DFT results

r2SCAN+rVV10 shifted to the HSE06 gap predicts that orthorhombic SrCdGeSe4 (space group Ama2) has a calculated onset above band gap of 0.70 eV, an onset of direct absorption at 10 per μm of 3.38 eV, a direct absorption at 589 nm of 0.00 per μm and an efficiency of an ideal solar cell 0.5 μm thick by direct absorption of 4.7 %. r²SCAN gives trigonal CsCuZnF6 (space group P312) a nearest neighbours (Cu–F) of 1.90 Å, a nearest neighbours (Zn–F) of 2.03 Å and a nearest neighbours (Cs–F) of 2.97 Å.